Compound  Space group  System  Functional  Remark  Result
Rh2PtSn  P4/mmm  neutral Pt-on-Rh antisite, 32-atom cell  r2SCAN meta-GGA  -  density of states N(E) averaged over approximately EF ± 0.4 eV 0.746 states/eV per atom
FeCoAs4  P2/m  substitutional Si impurity at the As site (Si_{As}) (next to 1 As, 2 Co and 1 Fe), 1 out of 16  r2SCAN meta-GGA  doubtful: the average over energy may be far from the value at the Fermi level itself, and can even change the other way  density of states N(E) averaged over approximately EF ± 0.4 eV 0.196 states/eV per atom
Ta5VCN5  P3m1  neutral C-on-N antisite (C_{N}) (site 1 of 5), cell size N_atoms = 48  r2SCAN meta-GGA  -  density of states N(E) averaged over approximately EF ± 0.4 eV 0.343 states/eV per atom
LiPtIn2  Fm-3m  neutral Li vacancy (V_{Li}), cell size N_atoms = 32  r2SCAN meta-GGA  -  density of states N(E) averaged over approximately EF ± 0.4 eV 0.237 states/eV per atom
6H-BaFeO3  P63/mmc  Cl substituting for O (site 2 of 2), 1 in 18  r2SCAN+rVV10  -  density of states N(E) averaged over approximately EF ± 0.4 eV 0.212 states/eV per atom; spin polarization ratio near the Fermi energy -91.22 %; total magnetic moment per cell 19 μ_B; largest atomic spin magnetic moment 3.778 μ_B
Ti5NbRu6  Immm  -  r2SCAN-L  -  density of states N(E) averaged over approximately EF ± 0.4 eV 0.476 states/eV per atom
IrSn  P-3m1  substitutional Co impurity at the Ir site (Co_{Ir}), 1 out of 18  HSE06 hybrid DFT  -  density of states N(E) averaged over approximately EF ± 0.4 eV 0.321 states/eV per atom
Ba2Ir3O9  I23  N substituting for O (site 1 of 2), 1 in 18  DFT (PBEsol)  -  density of states N(E) averaged over approximately EF ± 0.4 eV 0.550 states/eV per atom
NbCo2Cu  Fm-3m  -  LAK  -  density of states N(E) averaged over approximately EF ± 0.4 eV 0.435 states/eV per atom
Zr4SnC2Se  P-6m2  neutral Zr vacancy (V_{Zr}) (site 2 of 2), cell size N_atoms = 32  rSCAN  doubtful  density of states N(E) averaged over approximately EF ± 0.4 eV 0.273 states/eV per atom
Ni3InSnSe2  R-3m  substitutional P impurity at the Se site (P_{Se}), 1 out of 8  DFT (PBEsol)  -  density of states N(E) averaged over approximately EF ± 0.4 eV 0.503 states/eV per atom
Sc2Ga8Al  P4/mmm  neutral Al vacancy (V_{Al}), cell size N_atoms = 44  r2SCAN meta-GGA  -  density of states N(E) averaged over approximately EF ± 0.4 eV 0.327 states/eV per atom
Mn  Fm-3m  Zn at a substitutional site (Zn_{Mn}), 1 out of 27  r2SCAN meta-GGA  -  density of states N(E) averaged over approximately EF ± 0.4 eV 1.219 states/eV per atom
CuSiP2  I-42d  -  r2SCAN+D3(BJ)  -  density of states N(E) averaged over approximately EF ± 0.4 eV 0.472 states/eV per atom
Ti4GaC3  P63/mmc  substitutional Nb impurity at the Ti site (Nb_{Ti}) (3-fold site), 12.5% Nb-doped  r2SCAN meta-GGA  -  density of states N(E) averaged over approximately EF ± 0.4 eV 0.276 states/eV per atom
RhPt2Ga2  P-3m1  neutral Rh-on-Ga antisite (Rh_{Ga}), cell size N_atoms = 45  r2SCAN-L  -  density of states N(E) averaged over approximately EF ± 0.4 eV 0.393 states/eV per atom